Computed values

Q: What does r2SCAN+rVV10 give for an F atom (bonded to 3 La of the surface) of reacted F2 (split into 2 × F (on La)) on hydroxylated hexagonal La2O3(0001) (10.0 OH/nm²) (coverage = 0.83/nm2) (remark: one of several forms of this termination; the surface is metastable, as it has a lower form; other products may be lower)?
A: The shortest bond length F-La (to the surface) is 2.44 Å, the longest bond length F-La (to the surface) is 2.67 Å and the height above the adsorbate-free surface's top heavy atom is -0.7 Å.